Simulation summary

When an ordered alloy with Li on 1 of 16 W sites in tungsten in Im3̄m (charge-neutral W₁₅Li cell with Pm-3m symmetry) is calculated with RPBE, the lattice constant a_avg expressed for the parent unit cell is 3.183 Å.

When an ordered alloy with B on 1 of 8 In sites in InP in F-43m (neutral In7BP8 cell of symmetry F-43m) is calculated with RPBE, the lattice constant a_avg expressed for the parent unit cell is 5.847 Å.